[transition-state theory on PBEsol with r²SCAN+rVV10's prefactor] one Al adatom at the triangular-microfaceted B step of the Ir(111) surface (remark: the same calculation in r2SCAN+rVV10 missed its lab check on barriers): rate per path of hopping along the step's foot (25 °C) = 1.6e+07 s⁻¹, rate per path of hopping along the step's foot (100 °C) = 1.8e+08 s⁻¹, rate per path of hopping along the step's foot (250 °C) = 2.9e+09 s⁻¹, rate per path of hopping along the step's foot (400 °C) = 1.3e+10 s⁻¹
[HSE06] •Si≡C3 center with S added close to the SiO2/4H-SiC{0001} interface, 0.8 Å inside 4H-SiC from interface 1, SiO2/4H-SiC on the (0001) Si face (remark: one site in one model; the passivant also bonds to other atoms; its depth differs with its charge): net spin moment (charge state +1) = 0.00 μB, length of the S atom's shortest bond, to O (charge state +1) = 1.779 Å, intrinsic atomic orbital (IAO) charge of the S atom (charge state +1) = 0.16 e
[r2SCAN] Zn4SeS3 (space group P-43m), Sc on Zn's site, an ordered alloy: unpaired electrons (charge +1) = 0.0, unpaired electrons (charge 0) = 1
[r²SCAN molecular dynamics] initially adsorbate-free TiN(100) slab with O added at an areal density of 8.4 nm⁻², recoil ejection of TiO from the surface, 13.85 eV recoil along the outward surface normal applied to TiO as a unit, bridging ligands included, 5 Ti-N and 1 O-Ti surface bonds, Ti 1.80 Å beneath the topmost atom, 0.71 nm² supercell, T = 0 K, single MD trajectory: force pulling the TiO back (at 83.65 fs) = 1.64 eV/Å, force pulling the TiO back (at 104.53 fs) = 1.36 eV/Å, force pulling the TiO back (at 124.18 fs) = 1.11 eV/Å, force pulling the TiO back (at 152.25 fs) = 0.46 eV/Å, force pulling the TiO back (at 183.1 fs) = 0.26 eV/Å
[BEEF-vdW on rev-vdW-DF2 geometries] bare (111)-oriented platinum surface, ordered monolayer of the carboxylic acid C8H8O2 (R-COOH → RCOO* + ½ H2, R = benzyl), 5 molecules/nm², 2 per cell (remark: this kind of calculation missed its lab check; such changes were mostly too negative): change in work function on coating = -1.77 eV
[HSE06 ΔSCF] a-SiO2/a-InGaZnO4 stack (model 2), Zn atom (bonded to 4 O at 1.89 to 2.08 Å and 1 F at 2.18 Å; bonded to the added F; 6.6 Å into the amorphous InGaZnO4 from the interface) at Sn on Ga's site with added F (charge 0; 5.0 Å into the amorphous InGaZnO4 from the interface) in a stack (remark: atoms' shifts narrowly missed their lab check; one small model of the interface): core-level Zn 2p binding-energy shift (relative to the same atom without the defect) = -0.25 eV
[PBEsol on r²SCAN geometries] La atom dissolved interstitially in amorphous Ru46W28N26, geometry-optimized from the largest cavities, site average (remark: the same calculation in r2SCAN missed its lab check; a learned potential made the glass; a lower path may be missing; single hops understate the barrier to diffusion): barrier of the easiest single hop = 3.31 eV
[HISS] near-interfacial O_i defect in an a-La2O3/a-SiO2 stack, 2.7 Å deep in amorphous La2O3 measured from interface 1, 0 state with 2 La and 1 O neighbours, -2 state with 3 La and 1 Si neighbours (remark: one site in one model; shallow levels aren't counted; includes a wider rearrangement of the stack; the defect moves or rebonds away from this site): stable charge with the Fermi level at the VBM of amorphous La2O3 = 0.00 e, stable charge with the Fermi level at the CBM of amorphous La2O3 = -2 e